First-principles data

PET-OMAD-S (machine-learned potential) predicts that P substituting for Te (site 2 of 2) in Pt2SSe2Te [Pm] (1 in 4) (remark: doubtful: it includes the strain energy of another functional's geometry) has a substitution energy of 0.09 eV.
r2SCAN meta-GGA predicts that Bi<sub>Sb</sub> in Y<sub>3</sub>SbO<sub>7</sub> [Cmcm, #63] (1/4 substitution) (remark: doubtful) has a substitution energy of 2.90 eV.
HSE06 hybrid DFT gives Mo substituting for Ti (13-fold site) in ZrTi4Ir [C2/m] (1 in 24) a substitution energy of 0.03 eV.
PET-OMAD-S (machine-learned potential) predicts that Mo<sub>Zr</sub> (site 1 of 4) in HfZr<sub>4</sub>TiN<sub>6</sub> [P3m1, #156] (1/16 substitution) has a substitution energy of 3.39 eV.
HSE06 hybrid DFT predicts that Nb<sub>Pd</sub> in delta-Pd<sub>2</sub>Al<sub>3</sub> (1/18 substitution) has a substitution energy of 4.03 eV.
r2SCAN+rVV10 gives In<sub>Mg</sub> in MgScZr<sub>2</sub>C [P4/mmm, #123] (1/8 substitution) a substitution energy of -1.73 eV.
PET-MAD-S 1.6+D3(BJ) (machine-learned potential) gives Ge<sub>As</sub> in Bi<sub>4</sub>As<sub>2</sub>S<sub>3</sub> [P-3m1, #164] (1/8 substitution) a substitution energy of 1.07 eV.
HSE06 hybrid DFT predicts that Sb<sub>Si</sub> (site 1 of 2) in Ba<sub>2</sub>NiSi<sub>3</sub> [P-62m, #189] (1/18 substitution) has a substitution energy of -0.26 eV.
r2SCAN meta-GGA gives Sn<sub>Si</sub> (4-fold site) in Ce<sub>2</sub>Si<sub>7</sub> [Cmmm, #65] (1/28 substitution) a substitution energy of 0.84 eV.
DFT (PBEsol) predicts that Si<sub>Al</sub> (site 2 of 3) in Sr<sub>2</sub>AuAg<sub>3</sub>Al<sub>4</sub> [C222, #21] (1/12 substitution) has a substitution energy of 0.16 eV.
rev-vdW-DF2 predicts that Ir<sub>Ta</sub> in Ta<sub>2</sub>O<sub>5</sub> [Cmmm, #65] (1/8 substitution) (remark: doubtful: it includes the strain energy of another functional's geometry) has a substitution energy of 8.94 eV.
DFT (PBEsol) gives P<sub>Se</sub> (next to 1 Ga and 3 Ni) in Ni<sub>5</sub>GaSe<sub>8</sub> [I-4m2, #119] (1/16 substitution) a substitution energy of 0.20 eV.